Simulation summary

PBEsol+DMFT predicts that CaNbB4 in P6/mmm has a largest paramagnetic-state d-shell local moment at long times of 0.088 μB, a largest instantaneous d-shell magnetic moment of 1.670 μB and an effective mass enhancement of 1.028.

DFT-r2SCAN predicts that RuRh8 in I4/mmm (-1% biaxial strain in the (001) plane) has a V/N of 13.6 Å³/atom.